Computed values

Formula  Symmetry  Case  Functional  Remark  Highest zone-center phonon frequency [cm⁻¹]
orthorhombic BaCaSb2Sn  Cmc21, #36  -  DFT-PBEsol  without LO-TO splitting  207
LaGeN2F  Cmcm  -2.4% uniaxial strain along [100], other dimensions held  hybrid DFT (HSE06)  without LO-TO splitting  998
tetragonal Cr7Ir  I4/mmm, #139  -  DFT (r2SCAN)  doubtful; without LO-TO splitting  301
trigonal Cu2LaSe4Y  P-3m1, #164  -  SevenNet-0 (machine-learned potential)  without LO-TO splitting  338
rhombohedral H6MnNa3  R-3, #148  (11-20)-plane biaxial strain: -3.6%, cell clamped out of plane  DFT-PBEsol  without LO-TO splitting  1882
rhombohedral NiO6Sn2Zn  R3, #146  -  DFT (r2SCAN)  without LO-TO splitting  627
cubic MoNbTa2  F-43m, #216  -  PET-OMAD-S (machine-learned potential)  without LO-TO splitting  220
orthorhombic ordered Ta0.5Nb1.5Ni  Amm2, #38  -2.4% biaxial strain parallel to (100)  DFT (r2SCAN)  without LO-TO splitting  267
tetragonal Mo2Ni  I4/mcm, #140  -  PET-OMat-S (machine-learned potential)  without LO-TO splitting  330
C6N6O3  P63/m  at 2 GPa  MACE-MPA-0+D3(BJ) (machine-learned potential)  doubtful: it relaxed to a cell whose proportions differ from the given one's by over 8%; without LO-TO splitting  2214
rhombohedral ClMg2N  R-3m, #166  -  DFT (r2SCAN)  without LO-TO splitting  485
orthorhombic Au2InSb  Pmmm, #47  -  DFT-PBEsol  without LO-TO splitting  136